Simulation summary

Crystal; Symmetry; System; Method; Remark; Ionization potential [eV]
antifluorite CMg₂; -; (111) surface, 15.7 Å film; HSE12s; -; 3.22
Cl₂GeY₂; R3̄m; nanosheet, 1 layer; r²SCAN; -; 4.39
ordered Mg₀.₄Zn₀.₆Se; I4̄m2; (100) surface, 8.1 Å film; r2SCAN+D3(BJ)-ATM; -; 6.22
InAl3N2As2; P3m1; (11-20) surface, 7.3 Å film; HSE12s; doubtful: this k-mesh is coarse for a metal; 5.39
HfSnPtS6; P312; sheet, 2 layers; rVV10; -; 6.65
RaCd2Sb2; P-3m1; (10-11) surface, 11.1 Å film; r²SCAN; -; 3.77
AuCaNSr; Cmcm; (110) surface, 10.8 Å film; GGA-PBEsol; -; 2.55
Cu2ZrS3; C2/m; (001) surface, 12.8 Å film; GGA-PBEsol; -; 4.65